tetragonal ordered LaGa0.8Al0.2(101) surface (P4/mmm), 7.3 Å film / DFT (r2SCAN) / mean NN distance 2.983 Å / slab thickness between the outermost nuclei 6.114 Å / minimum distance between any two atoms 2.679 Å
LiTl2TiCl6, (10-10) film, about 12 Å thick (on the ordered crystal's own axes), with I for the outermost Cl / DFT (PBEsol) / work function 4.2 eV
tetragonal Ag2SiAs2 (I-42d) / r2SCAN+D3(BJ)-ATM (remark: doubtful: it includes the strain energy of another functional's geometry) / formation energy from the elements 0.0 eV atom⁻¹
tetragonal Ba2InO3Br(100) surface (P4/nmm), 8.5 Å film / DFT (PBEsol) / valence band maximum below the vacuum level 5.0 eV